bare Mo(110), ordered monolayer of the thiol C6H5F9S (R-SH → RS* + ½ H2, R = 1H,1H,2H,2H-perfluorohexyl) by r2SCAN+rVV10 on rev-vdW-DF2 geometries (remark: not checked against measurements; a small difference, which magnifies errors) → ΔE per added molecule (2.38 → 2.86 molecules/nm², ΔE < 0 favorable) -3.1 eV, ΔE per added molecule (2.86 → 3.58 molecules/nm², ΔE < 0 favorable) -2.9 eV
clean (0001) facet of Ru, inhibitor layer of pinacolborane (bound by HBpin → BC6H12O2* + ½ H2), slab cell with a surface area of 1.57 nm² by optB88-vdW//r2SCAN+rVV10 (remark: r2SCAN+rVV10 missed its lab check on layers' densities and losses) → mean reaction energy of the molecules added between 0 and 0.6 per nm² -1.27 eV, mean reaction energy of the molecules added between 0.6 and 1.3 per nm² -1.19 eV, mean reaction energy of the molecules added between 1.3 and 1.9 per nm² -1.14 eV, mean reaction energy of the molecules added between 1.9 and 2.5 per nm² -0.51 eV, mean reaction energy of the molecules added between 2.5 and 3.2 per nm² 2.40 eV
clean (110) facet of W, inhibitor layer of 1-hexyne (bound by BuCCH → C6H9* + ½ H2), slab cell with a surface area of 1.48 nm² by optB88-vdW//r2SCAN+rVV10 (remark: r2SCAN+rVV10 missed its lab check on layers' densities and losses; the full layer's count is a toss-up) → mean reaction energy of the molecules added between 4.7 and 5.4 per nm² -2.49 eV, mean reaction energy of the molecules added between 5.4 and 6.1 per nm² -1.95 eV
clean Cu(100) single-crystal surface, ordered monolayer of the phosphonic acid C8H19O3P (R-PO(OH)2 → RPO3H* + ½ H2, R = octyl) by rev-vdW-DF2 (remark: not checked against measurements; a small difference, which magnifies errors; at one density or more, a proton has passed between the heads, so the equation gives their average form) → ΔE per added molecule (4.51 → 5.26 molecules/nm², ΔE < 0 favorable) -2.1 eV
amorphous SiO2 with 4.1 OH per nm², inhibitor layer of tris(dimethylamino)(methyl)silane (bound by SiMe(NMe2)3 + H* → SiC5H15N2* + C2H7N), 1.45 nm² cell by rev-vdW-DF2//r2SCAN+rVV10 (remark: r2SCAN+rVV10 missed its lab check on layers' densities and losses; one patch of a glass that a learned potential made; the slab has a lower form) → mean reaction energy of the molecules added between 0 and 0.7 per nm² -1.37 eV, mean reaction energy of the molecules added between 0.7 and 1.4 per nm² -1.10 eV, mean reaction energy of the molecules added between 1.4 and 2.1 per nm² -0.50 eV
non-crystalline Al2O3 with 7.2 surface OH groups per square nanometer, inhibitor layer of imidazole (bound by imidazole → imidazole*), slab cell with a surface area of 1.11 nm² by HSE06-D3(BJ)//r2SCAN+rVV10 (remark: r2SCAN+rVV10 missed its lab check on layers' densities and losses; one patch of a glass that a learned potential made; the slab has a lower form) → mean reaction energy of the molecules added between 0 and 0.9 per nm² -1.52 eV
TiN(100) (clean surface), inhibitor layer of hexafluoroacetylacetone (enol) (bound by Hhfac → C5HO2F6* + ½ H2), slab cell with a surface area of 1.78 nm² by rev-vdW-DF2//r2SCAN+rVV10 (remark: r2SCAN+rVV10 missed its lab check on layers' densities and losses; its electronic state is in doubt) → mean reaction energy of the molecules added between 0 and 0.6 per nm² -2.62 eV, mean reaction energy of the molecules added between 0.6 and 1.1 per nm² -2.56 eV, mean reaction energy of the molecules added between 1.1 and 1.7 per nm² -2.53 eV, mean reaction energy of the molecules added between 1.7 and 2.2 per nm² -2.27 eV
non-crystalline HfO2 with 6.7 surface OH groups per square nanometer, inhibitor layer of butyl(dimethylamino)dimethylsilane (bound by SiMe2(nBu)(NMe2) + H* → SiC6H15* + C2H7N), slab cell with a surface area of 1.19 nm² by ωB97M-V//r2SCAN+rVV10 (remark: r2SCAN+rVV10 missed its lab check on layers' densities and losses; one patch of a glass that a learned potential made) → mean reaction energy of the molecules added between 0 and 0.8 per nm² -1.49 eV, mean reaction energy of the molecules added between 0.8 and 1.7 per nm² -1.28 eV, mean reaction energy of the molecules added between 1.7 and 2.5 per nm² -1.05 eV, mean reaction energy of the molecules added between 2.5 and 3.3 per nm² -0.43 eV